DFT results

Task: estimate the optB88-vdW//rev-vdW-DF2 result for the reaction Ru(CO)4* → Ru(CO)3* + CO* on Ru(0001) precovered with 7.9 NH per nm² (1.02 nm² cell) (remark: the same calculation in rev-vdW-DF2 missed its lab check on clean surfaces' barriers; the layer rearranges into a higher form than its reference, and a lower one may exist; the clean surface's value is doubtful; the top lies below the separated reactants or products).
Answer: transition-state energy relative to that on the clean surface, both referenced to the gas phase 0.56 eV

Q: What does r2SCAN give for an O atom (bonded to 3 Ga and 2 Zn at 1.90 to 2.48 Å) in a-InGaZnO (In:Ga:Zn = 1:4:1) (pristine structure from quench run 4) (remark: such values missed their lab check; a learned potential made the glass)?
A: The ¹⁷O quadrupolar coupling constant C_Q is 3.06 MHz and the EFG asymmetry parameter η is 0.60.

Task: estimate the B2GP-PLYP-D3(BJ)//ωB97X-D3(BJ) result for the gas-phase dissociative electron attachment e⁻ + PCl2(hmds) → PCl(hmds) + Cl⁻ (hmds: bis(trimethylsilyl)amido) (remark: not checked against measurements).
Answer: 0 K thermochemical limit for the reaction -0.20 eV

Q: What does PBEsol on r2SCAN+rVV10 geometries give for a shorted capacitor of polar (Pca21) Hf0.5Zr0.5O2 (001) between Si-ended MoSi2(001) electrodes (8 cation planes thick, ordered alloy, tetragonal MoSi2 strained to fit the film, abrupt single-domain model, polarization counted from cubic fluorite) (remark: not checked against measurements)?
A: The out-of-plane internal field E_int in the film (positive if parallel to the polarization) is 5.3 MV/cm.

Q: What does HSE06-D3(BJ)//r2SCAN+rVV10 give for the reaction Hf(dmae)2* + F* + Hdmae(g) → Hf(dmae)3* + HF(g) (dmae = 2-dimethylaminoethoxide) at a top Hf atom (originally bonded to 6 F; already out on the surface, 6.3 Å from its lattice site) on fluorinated (-111) surface of monoclinic HfO2 with 18.3 F atoms per nm² (with surface reconstruction, 1.31 nm² surface cell) (remark: not checked against measurements; crowded by its periodic images; includes a rearrangement of the surface; the surface has many rebuilt forms, and lower ones may exist; the surface is metastable, as it has a lower form)?
A: The ligand-uptake reaction energy is 0.15 eV.

Task: estimate the DD-RSH-CAM result for a P interstitial defect (P_i) in rock salt lead selenide (space group Fm-3m, cubic) (remark: a lower state may be missing; this method missed its lab check on levels).
Answer: ZPL (e⁻ capture at q = 0) 0.35 eV, reorganisation energy λ for electron capture by a centre of charge 0 0.17 eV, average vibrational quantum for electron capture by a centre of charge 0 14 meV, lower limit of the Huang-Rhys parameter for electron capture at q = 0 12.5 and classical nonradiative multiphonon (NMP) barrier for electron capture in charge state 0 0.05 eV

Task: estimate the DD-RSH-CAM result for a Li-on-Dy substitution (Li_Dy) in C-type dysprosium oxide (site 8a, first coordination shell 6 × O, average site–O distance 2.28 Å) (remark: this charge state isn't settled).
Answer: closest lithium–oxygen distance, charge state -1 2.02 Å, Li off-site displacement, q = -1 0.36 Å, closest lithium–oxygen distance, charge state -2 2.33 Å and Li off-site displacement, q = -2 0.06 Å

Q: What does r2SCAN molecular dynamics give for one impact of a neutral 15 eV Ar atom on H-terminated Si(100)-(2×1) (one H per dimer atom) (normal incidence, b = 1.92 Å and 0.14 Å to Si atoms at 1.2 Å and 2.5 Å below the top respectively, T_s = 0 K, depth counted from the highest atom of the host, positive below) (remark: one trajectory, not a mean)?
A: The instantaneous depth of the bombarding particle 48.3 fs into the trajectory is 0.81 Å, the instantaneous depth of the bombarding particle 63.7 fs into the trajectory is 1.15 Å, the instantaneous depth of the bombarding particle 147.3 fs into the trajectory is 1.00 Å, the instantaneous depth of the bombarding particle 272.7 fs into the trajectory is 0.23 Å, the instantaneous depth of the bombarding particle 389.3 fs into the trajectory is -1.41 Å and the instantaneous depth of the bombarding particle 457.5 fs into the trajectory is -2.64 Å.